{"compound": "tetragonal AlGaCu2Te4", "space_group": "I-4", "method": "MS-B86bl", "energy of formation [eV/atom]": -0.31}
{"compound": "rhombohedral Ge2BiSbTe5", "space_group": "R3m", "method": "rVV10", "energy of formation [eV/atom]": -0.13}
{"compound": "In5P4Sb", "space_group": "R3m", "method": "HSE06", "energy of formation [eV/atom]": -0.27}
{"compound": "tetragonal GaKTe2", "space_group": "I-42d", "method": "AM05", "energy of formation [eV/atom]": -0.68}